Task: estimate the HSE06 result for Tl3H2F (I4/mmm) (remark: doubtful: it relaxed to a cell whose proportions differ from the given one's by over 8%).
Answer: CBM effective mass 0.35 mₑ

Task: estimate the AM05 result for Ca<sub>4</sub>SeSr<sub>2</sub>Te<sub>5</sub> (C2/m, no. 12) (remark: doubtful).
Answer: CBM effective mass 0.36 mₑ

Q: What does LDA give for NaHSe (sodium hydroselenide) (P2<sub>1</sub>/m, no. 11)?
A: The CBM effective mass is 0.26 mₑ.

Task: estimate the r2SCAN+rVV10 result for ordered Sn<sub>0.5</sub>Ge<sub>1.5</sub>O<sub>3</sub> (R3, no. 146).
Answer: CBM effective mass 1.34 mₑ

Task: estimate the AK13 result for ordered AgScS<sub>1.5</sub>Se<sub>0.5</sub> (C2, no. 5).
Answer: CBM effective mass 1.43 mₑ

Task: estimate the rMGGAC result for SrCdO2 (Pnma).
Answer: CBM effective mass 0.31 mₑ

Q: What does r2SCAN give for Al<sub>2</sub>N<sub>4</sub>SnZn (I-42m, no. 121)?
A: The CBM effective mass is 0.22 mₑ.

Task: estimate the mBEEF result for BeCu2SiTe4 (I-42m).
Answer: CBM effective mass 0.27 mₑ

Task: estimate the SCAN+rVV10 result for CdCsGaHgSe<sub>4</sub> (C2, no. 5).
Answer: CBM effective mass 0.22 mₑ

Task: estimate the SG4 result for Sn4GeSi3 (Cm) (remark: doubtful: the gap is so narrow that the bands may be inverted).
Answer: CBM effective mass 0.03 mₑ

Q: What does HSE06 give for AlInTe<sub>4</sub>Zn (I-4, no. 82)?
A: The CBM effective mass is 0.17 mₑ.

Q: What does LDA give for As<sub>2</sub>S<sub>2</sub>Se (R-3m, no. 166)?
A: The CBM effective mass is 0.17 mₑ.

Task: estimate the r2SCAN+D3(BJ) result for AgAsCuO<sub>4</sub> (I-4, no. 82).
Answer: CBM effective mass 2.26 mₑ

Q: What does LDA give for ScTaO<sub>4</sub> (scandium orthotantalate) (P2<sub>1</sub>/c, no. 14)?
A: The CBM effective mass is 0.63 mₑ.

Q: What does PBEsol give for CaMg<sub>2</sub>S<sub>3</sub> (Immm, no. 71)?
A: The CBM effective mass is 0.44 mₑ.

Task: estimate the TASK result for PbGeSi4 (Imm2).
Answer: CBM effective mass 0.32 mₑ